Formula & Space group & Functional & Remark & Mixing enthalpy with respect to Pm-3m SrNbO3 and Pm-3m SrTiO3 [meV atom⁻¹] \\
\hline
Sr2TiNbO6 & Fm-3m & GGA-PBEsol & doubtful: the cell and its end members may not have kept one structure & -22.57 \\